First-principles data

| formula | space group | system | method | remark | result |
|---|---|---|---|---|---|
| bixbyite indium(III) oxide | Ia-3, No. 206 | V_{O}-V_{In} complex | r²SCAN | - | pair binding energy ((V_{In}-V_{O})′ formed from V_{In}′′′ + V_{O}^••, isolated defects minus complex) 3.19 eV |
| Sr4CaO5 | I4/m | Sr on Ca's site, in the growth that favours it most | r2SCAN with HSE06 band edges | Its formation energy is below zero at every Fermi level, so either the crystal takes up this defect in bulk, or a competing phase that would limit it isn't listed | formation energy at the VBM for charge state 0 -0.14 eV |
| BaPd2SnBi | P21/m | (100) surface, ending in Sn over Pd | r2SCAN+rVV10 | - | surface energy per unit area 0.91 J m-2 |
| LaAuSe2 | Pbcm | (001) surface, ending in half a plane of AuSe over LaSe | r2SCAN+rVV10 | - | mean of the two principal surface stresses (tension positive) -0.9 N/m |
| Sr2PO3N | Pnma, No. 62 | C_{O} center, Wyckoff position 8d at (0.23, 0.53, 0.33) | HSE06 | - | double acceptor level (2−/−) above Ev 3.02 eV; double acceptor level (2−/−) below Ec 2.23 eV |
| V2WO8 | Cm | F on O's site, site 2a at 0.0 0 0.62 | r2SCAN with HSE06 band edges | further charges may be stable | zero-phonon line energy E_ZPL for capture of a hole by the defect with charge 0 2.42 eV; relaxation energy for hole capture in charge state 0 0.62 eV; avg. phonon energy (h⁺ capture at q = 0) 81 meV; lower bound on the electron–phonon coupling strength (Huang–Rhys S) for hole capture at defect charge 0 7.7; ΔEb (classical, nonradiative hole capture, q = 0) 1.31 eV; luminescence band maximum for radiative capture of a hole by the defect with charge 0 1.80 eV |
| tantalum(IV) sulfide (TaS2) | C2/m, No. 12 | - | r2SCAN+rVV10 | - | energy of exfoliation 23.8 meV/Å²; exfoliation energy E_exf 78 meV/atom; N(EF) of the monolayer 0.37 per eV per atom; monolayer work function 5.32 eV; single-layer thickness (outermost atoms, center to center) 3.12 Å |
| MgCd2S3 | Imm2, No. 44 | V_{Cd} center | r2SCAN with HSE06 band edges | further charges may be stable | triple donor level (2+/3+) above Ev 0.01 eV; triple donor level (2+/3+) below Ec 2.77 eV; double acceptor level (2−/−) above Ev 1.62 eV; double acceptor level (2−/−) below Ec 1.16 eV |